| compound | symmetry | method | remark | result |
|---|---|---|---|---|
| YbP2O4Cl | Pmmm | r2SCAN | the magnetic order is undecided | largest atomic moment 0.79 μB; magnetisation 0.06 T; size of the spin polarisation at Fermi level 75 %; lead of parallel spins over the best other order 0.0 meV per magnetic atom |
| Gd2CO | I4_1/amd | r2SCAN | - | largest atomic moment 6.93 μB; magnetisation 2.56 T; size of the spin polarisation at Fermi level 74 %; lead of parallel spins over the best other order 4.1 meV per magnetic atom |
| K3Mn2CrO6 | C2/m | r2SCAN+U+rVV10 | - | largest atomic moment 3.36 μB; magnetisation 0.00 T; lead of parallel spins over the best other order -26 meV per magnetic atom |
| Sr2FeTaO6 | P4/mmm | r2SCAN+U | - | largest atomic moment 3.79 μB; magnetisation 0.00 T; lead of parallel spins over the best other order -293 meV per magnetic atom |